Simulation summary

At the PBEsol level, the cadmium zinc sulfide CdZnS2 [No. 156] (lattice fixed to that of CdZnSe2) shows a shear modulus (VRH average) of 22.83 GPa, a modulus of elasticity (Hill average) of 55.83 GPa, a second-order elastic constant C11 of 63.07 GPa, a second-order elastic constant C12 of 20.38 GPa and a second-order elastic constant C13 of 14.01 GPa. According to r²SCAN+rVV10, H4NBr [No. 215] has a shear modulus (VRH average) of 13.66 GPa, a modulus of elasticity (Hill average) of 34.57 GPa, a second-order elastic constant C11 of 43.96 GPa, a second-order elastic constant C12 of 14.82 GPa and a second-order elastic constant C44 of 13.09 GPa. According to PET-MAD-S 1.6+D3(BJ) (machine-learned potential), the yttrium gallium nitride YGa2N3 [No. 164] has a shear modulus (VRH average) of 101.6 GPa, a modulus of elasticity (Hill average) of 263.3 GPa, a second-order elastic constant C11 of 392.0 GPa, a second-order elastic constant C12 of 161.6 GPa, a second-order elastic constant C13 of 97.94 GPa and a second-order elastic constant C33 of 439.8 GPa. At the PBE level, the cadmium zinc tin oxide CdZnSn2O6 [No. 146] shows a shear modulus (VRH average) of 35.64 GPa, a modulus of elasticity (Hill average) of 97.68 GPa, a second-order elastic constant C11 of 246.9 GPa, a second-order elastic constant C12 of 121.9 GPa and a second-order elastic constant C13 of 71.02 GPa. According to PET-MAD-S 1.6 (machine-learned potential), HfTiTaN3 [P3m1] has a shear modulus (VRH average) of 120.0 GPa, a modulus of elasticity (Hill average) of 308.5 GPa, a second-order elastic constant C11 of 379.1 GPa, a second-order elastic constant C12 of 129.6 GPa, a second-order elastic constant C13 of 194.2 GPa and a second-order elastic constant C33 of 362.1 GPa. At the PBE level, the gallium aluminum arsenide GaAlAs2 [No. 31] shows a shear modulus (VRH average) of 40.34 GPa, a modulus of elasticity (Hill average) of 100.1 GPa, a ν_VRH of 0.240, a theoretical Vickers hardness (Hv, empirical model) of 6.091 GPa and an isotropic aggregate VP of 5.216 km/s. According to PBEsol, the indium gallium arsenide InGaAs2 [No. 156] (lattice fixed to that of InGaSb2) has a shear modulus (VRH average) of 23.03 GPa, a modulus of elasticity (Hill average) of 47.90 GPa, a second-order elastic constant C11 of 49.36 GPa, a second-order elastic constant C12 of 3.89 GPa, a second-order elastic constant C13 of -1.50 GPa and a second-order elastic constant C33 of 55.63 GPa. According to PET-OMat-S (machine-learned potential), the tungsten phosphide WP [No. 109] has a shear modulus (VRH average) of 108.2 GPa, a modulus of elasticity (Hill average) of 280.3 GPa, a second-order elastic constant C11 of 380.4 GPa, a second-order elastic constant C12 of 177.9 GPa, a second-order elastic constant C13 of 156.0 GPa and a second-order elastic constant C33 of 323.9 GPa. At the PET-OMat-S (machine-learned potential) level, the zirconium hafnium nitride ZrHf3N4 [No. 65] shows a shear modulus (VRH average) of 135.0 GPa, a modulus of elasticity (Hill average) of 343.2 GPa, a ν_VRH of 0.271, an isotropic aggregate VP of 5.977 km/s, a shear sound speed (polycrystalline) of 3.349 km/s and a Debye temperature (elastic) of 487.8 K. At the PET-OMAD-S (machine-learned potential) level, the indium gallium antimonide InGaSb2 [No. 156] shows a shear modulus (VRH average) of 21.20 GPa, a modulus of elasticity (Hill average) of 54.78 GPa, a second-order elastic constant C11 of 71.68 GPa, a second-order elastic constant C12 of 32.04 GPa, a second-order elastic constant C13 of 24.39 GPa and a second-order elastic constant C33 of 90.06 GPa. According to rigid-ion Morse (force field), the zinc nickel oxide ZnNi3O4 [No. 166] has a shear modulus (VRH average) of 115.4 GPa, a modulus of elasticity (Hill average) of 288.6 GPa, a ν_VRH of 0.250, an isotropic aggregate VP of 7.074 km/s, a shear sound speed (polycrystalline) of 4.083 km/s and a Debye temperature (elastic) of 645.1 K. According to r2SCAN, InN [P63/mmc] (remark: doubtful) has a shear modulus (VRH average) of 46.65 GPa, a modulus of elasticity (Hill average) of 128.3 GPa and a ν_VRH of 0.376. At the PET-OMat-S (machine-learned potential) level, the titanium tantalum nickel germanide Ti2TaNi3Ge3 [No. 38] shows a shear modulus (VRH average) of 68.16 GPa, a modulus of elasticity (Hill average) of 179.4 GPa, a ν_VRH of 0.316, an isotropic aggregate VP of 5.380 km/s, a shear sound speed (polycrystalline) of 2.789 km/s and a Debye temperature (elastic) of 384.5 K. According to PBEsol, Na4BaS2Br2 [No. 123] (remark: doubtful: the cell is unstable against strain in DFT) has a shear modulus (VRH average) of 7.40 GPa, a modulus of elasticity (Hill average) of 19.92 GPa, a second-order elastic constant C11 of 36.20 GPa, a second-order elastic constant C12 of 17.77 GPa, a second-order elastic constant C13 of 14.30 GPa and a second-order elastic constant C33 of 30.80 GPa. According to MACE-MPA-0 (machine-learned potential), La2ScGaO6 [P21/c] has a shear modulus (VRH average) of 74.31 GPa and a modulus of elasticity (Hill average) of 192.9 GPa. According to PET-OMAD-S+D3(BJ) (machine-learned potential), the scandium gallium nitride Sc3Ga2N5 [No. 12] has a shear modulus (VRH average) of 139.4 GPa and a modulus of elasticity (Hill average) of 345.1 GPa. According to SevenNet-0 (machine-learned potential), the scandium indium gallium nitride ScIn4GaN6 [No. 156] has a shear modulus (VRH average) of 48.41 GPa, a modulus of elasticity (Hill average) of 128.5 GPa, a second-order elastic constant C11 of 191.2 GPa, a second-order elastic constant C12 of 94.54 GPa, a second-order elastic constant C13 of 86.89 GPa and a second-order elastic constant C33 of 196.7 GPa. According to rev-vdW-DF2, Al2CTe [No. 160] has a shear modulus (VRH average) of 40.75 GPa, a modulus of elasticity (Hill average) of 101.1 GPa, a second-order elastic constant C11 of 167.0 GPa, a second-order elastic constant C12 of 36.74 GPa, a second-order elastic constant C13 of 22.15 GPa and a second-order elastic constant C33 of 106.5 GPa. At the PET-OMat-S (machine-learned potential) level, the zirconium titanium tungsten nitride ZrTiWN3 [No. 156] shows a shear modulus (VRH average) of 104.8 GPa, a modulus of elasticity (Hill average) of 280.4 GPa, a second-order elastic constant C11 of 412.6 GPa, a second-order elastic constant C12 of 189.6 GPa, a second-order elastic constant C13 of 256.2 GPa and a second-order elastic constant C33 of 361.1 GPa. According to LDA, Zn5S3SeTe [No. 160] has a shear modulus (VRH average) of 32.51 GPa, a modulus of elasticity (Hill average) of 85.08 GPa, a ν_VRH of 0.309, an isotropic aggregate VP of 4.852 km/s and a shear sound speed (polycrystalline) of 2.553 km/s. At the SevenNet-0 (machine-learned potential) level, Hg2SSe [No. 8] shows a shear modulus (VRH average) of 10.55 GPa, a modulus of elasticity (Hill average) of 29.32 GPa, a ν_VRH of 0.390, an isotropic aggregate VP of 2.824 km/s, a shear sound speed (polycrystalline) of 1.198 km/s and a Debye temperature (elastic) of 131.3 K. According to MACE-MPA-0 (machine-learned potential), In4BP4As [No. 44] has a shear modulus (VRH average) of 23.07 GPa, a modulus of elasticity (Hill average) of 62.61 GPa, a ν_VRH of 0.357, a theoretical Vickers hardness (Hv, empirical model) of 3.484 GPa, an isotropic aggregate VP of 4.711 km/s and a shear sound speed (polycrystalline) of 2.224 km/s. At the MACE-MPA-0+D3(BJ) (machine-learned potential) level, AsSbSe2Te [No. 160] shows a shear modulus (VRH average) of 17.41 GPa, a modulus of elasticity (Hill average) of 45.91 GPa, a second-order elastic constant C11 of 76.71 GPa, a second-order elastic constant C12 of 32.00 GPa, a second-order elastic constant C13 of 33.26 GPa and a second-order elastic constant C33 of 44.14 GPa. According to SevenNet-0+D3(BJ) (machine-learned potential), HfZrGeTiO8 [No. 82] (lattice fixed to that of HfZrGeSiO8) has a shear modulus (VRH average) of 46.20 GPa, a modulus of elasticity (Hill average) of 130.8 GPa, a second-order elastic constant C11 of 409.5 GPa, a second-order elastic constant C12 of 217.2 GPa, a second-order elastic constant C13 of 172.2 GPa and a second-order elastic constant C33 of 378.8 GPa.